DFT results

| crystal | symmetry | system | method | remark | result |
|---|---|---|---|---|---|
| Cu5Ge2 | Cmcm | interstitial H | r2SCAN | - | E_b of one added H atom -0.51 eV; excess volume of the cell with one added H atom over the pristine cell 3.0 Å^3; net cell magnetic moment change ΔM for one added H atom 0.00 Bohr magnetons |
| MgPd14Sn | P4/mmm | interstitial H | r2SCAN | - | E_b of one added H atom 0.13 eV; excess volume of the cell with one added H atom over the pristine cell 2.5 Å^3; net cell magnetic moment change ΔM for one added H atom 0.00 Bohr magnetons |
| Pd20Te7 | R-3 | interstitial H | r2SCAN | - | E_b of one added H atom -0.22 eV; excess volume of the cell with one added H atom over the pristine cell 5.9 Å^3; net cell magnetic moment change ΔM for one added H atom 0.00 Bohr magnetons |
| Hf4AuC2N | R-3m | H at an interstitial site | r2SCAN | - | E_b of one added H atom 0.30 eV; excess volume of the cell with one added H atom over the pristine cell 3.3 Å^3; net cell magnetic moment change ΔM for one added H atom 0.00 Bohr magnetons |
| Y2Rh3Al9 | Cmcm | H at an interstitial site | BEEF-vdW | - | E_b of one added H atom 0.14 eV; excess volume of the cell with one added H atom over the pristine cell 1.0 Å^3; net cell magnetic moment change ΔM for one added H atom 0.00 Bohr magnetons |
| Lu7Pd2Te2 | Imm2 | H at an interstitial site | r2SCAN | - | E_b of one added H atom 0.98 eV; excess volume of the cell with one added H atom over the pristine cell 0.6 Å^3; net cell magnetic moment change ΔM for one added H atom 0.00 Bohr magnetons |
| Zr6ON | R32 | H at an interstitial site | r2SCAN | - | E_b of one added H atom 0.73 eV; excess volume of the cell with one added H atom over the pristine cell 0.1 Å^3; net cell magnetic moment change ΔM for one added H atom 0.00 Bohr magnetons |
| Fe3AlSi2 | P4/mmm | H at an interstitial site | r2SCAN | - | E_b of one added H atom -0.43 eV; excess volume of the cell with one added H atom over the pristine cell 2.3 Å^3; net cell magnetic moment change ΔM for one added H atom 0.00 Bohr magnetons |
| ordered Ga0.5Al1.5O3 | R-3 | H at an interstitial site | r2SCAN | - | E_b of one added H atom -3.45 eV; excess volume of the cell with one added H atom over the pristine cell 2.4 Å^3; net cell magnetic moment change ΔM for one added H atom 1 Bohr magnetons |
| SmPdSn | Pnma | H at an interstitial site | r2SCAN | 4f moments left out | E_b of one added H atom 0.24 eV; excess volume of the cell with one added H atom over the pristine cell 0.5 Å^3; net cell magnetic moment change ΔM for one added H atom 0.00 Bohr magnetons |
| CoAl4 | Cmmm | H at an interstitial site | r2SCAN | - | E_b of one added H atom -0.31 eV; excess volume of the cell with one added H atom over the pristine cell 2.4 Å^3; net cell magnetic moment change ΔM for one added H atom 0.00 Bohr magnetons |
| Pd3Sn2P | Cmc2_1 | H at an interstitial site | r2SCAN | - | E_b of one added H atom -0.80 eV; excess volume of the cell with one added H atom over the pristine cell 5.6 Å^3; net cell magnetic moment change ΔM for one added H atom 0.00 Bohr magnetons |
| Hf7SiO16 | P1 | interstitial H | r2SCAN | - | E_b of one added H atom -2.13 eV; excess volume of the cell with one added H atom over the pristine cell 13.9 Å^3; net cell magnetic moment change ΔM for one added H atom 1 Bohr magnetons |
| DyPdGa | Pnma | H at an interstitial site | r2SCAN | 4f moments left out | E_b of one added H atom 0.17 eV; excess volume of the cell with one added H atom over the pristine cell 2.5 Å^3; net cell magnetic moment change ΔM for one added H atom 0.00 Bohr magnetons |
| Mo2C | Pbcn | interstitial H | r2SCAN | - | E_b of one added H atom -0.19 eV; excess volume of the cell with one added H atom over the pristine cell 1.2 Å^3; net cell magnetic moment change ΔM for one added H atom 0.00 Bohr magnetons |
| Cu23Ag17 | P1 | H at an interstitial site | r2SCAN | - | E_b of one added H atom -0.26 eV; excess volume of the cell with one added H atom over the pristine cell 3.0 Å^3; net cell magnetic moment change ΔM for one added H atom 0.00 Bohr magnetons |
| HfAl4C4 | P-3m1 | interstitial H | r2SCAN | - | E_b of one added H atom -0.10 eV; excess volume of the cell with one added H atom over the pristine cell 1.5 Å^3; net cell magnetic moment change ΔM for one added H atom 0.00 Bohr magnetons |
| Ti4TaC4 | I4/m | H at an interstitial site | r2SCAN | in a cell of 18 atoms | E_b of one added H atom 0.60 eV; excess volume of the cell with one added H atom over the pristine cell -0.1 Å^3 |
| Gd3AlO6 | Cmc2_1 | H at an interstitial site | r2SCAN | - | E_b of one added H atom -2.33 eV; excess volume of the cell with one added H atom over the pristine cell 1.6 Å^3; net cell magnetic moment change ΔM for one added H atom -1 Bohr magnetons |
| ordered Cd0.5Zn0.5Te | I-42d | H at an interstitial site | r2SCAN+rVV10 | - | E_b of one added H atom -1.93 eV; excess volume of the cell with one added H atom over the pristine cell 16.6 Å^3; net cell magnetic moment change ΔM for one added H atom 1 Bohr magnetons |
| Co2MnSn | Fm-3m | H at an interstitial site | r2SCAN | - | E_b of one added H atom -0.37 eV; excess volume of the cell with one added H atom over the pristine cell 3.9 Å^3; net cell magnetic moment change ΔM for one added H atom 0.35 Bohr magnetons; net magnetic moment reduction caused by one added H atom -0.35 Bohr magnetons |
| Cd3Se2S | Cc | H at an interstitial site | r2SCAN+rVV10 | sensitive to the k-mesh, may include the filling of a band | E_b of one added H atom -1.61 eV |
| Gd3Y5O12 | P1 | H at an interstitial site | r2SCAN | - | E_b of one added H atom -2.00 eV; excess volume of the cell with one added H atom over the pristine cell 4.9 Å^3; net cell magnetic moment change ΔM for one added H atom -1 Bohr magnetons |
| Nb3B2 | P4/mbm | H at an interstitial site | r2SCAN | - | E_b of one added H atom 0.00 eV; excess volume of the cell with one added H atom over the pristine cell 2.5 Å^3; net cell magnetic moment change ΔM for one added H atom 0.00 Bohr magnetons |
| TaAl7 | Fm-3m | H at an interstitial site | r2SCAN | - | E_b of one added H atom -0.61 eV; excess volume of the cell with one added H atom over the pristine cell 3.7 Å^3; net cell magnetic moment change ΔM for one added H atom 0.00 Bohr magnetons |
| Sc8C3N | R-3m | H at an interstitial site | r2SCAN | - | E_b of one added H atom 1.04 eV; excess volume of the cell with one added H atom over the pristine cell -1.9 Å^3; net cell magnetic moment change ΔM for one added H atom 0.00 Bohr magnetons |
| Ge2AsTe6 | C2/c | H at an interstitial site | r2SCAN+rVV10 | - | E_b of one added H atom -0.46 eV; excess volume of the cell with one added H atom over the pristine cell 22.5 Å^3; net cell magnetic moment change ΔM for one added H atom 0.00 Bohr magnetons |
| cubic indium phosphide | F-43m | H at an interstitial site | r2SCAN+rVV10 | may include the filling of a band | E_b of one added H atom -1.66 eV |
| HoAu4 | I4/m | H at an interstitial site | r2SCAN | in a cell of 10 atoms | E_b of one added H atom -0.55 eV; excess volume of the cell with one added H atom over the pristine cell 6.5 Å^3 |
| Ta2V2C3 | C2/m | H at an interstitial site | r2SCAN | - | E_b of one added H atom 0.13 eV; excess volume of the cell with one added H atom over the pristine cell 1.5 Å^3; net cell magnetic moment change ΔM for one added H atom 0.00 Bohr magnetons |
| Y4Si3 | I-43d | H at an interstitial site | r2SCAN | - | E_b of one added H atom -0.02 eV; excess volume of the cell with one added H atom over the pristine cell 2.4 Å^3; net cell magnetic moment change ΔM for one added H atom 0.00 Bohr magnetons |
| Ba2Pd5Ge4 | Cmce | H at an interstitial site | r2SCAN | - | E_b of one added H atom -0.26 eV; excess volume of the cell with one added H atom over the pristine cell 2.1 Å^3; net cell magnetic moment change ΔM for one added H atom 0.00 Bohr magnetons |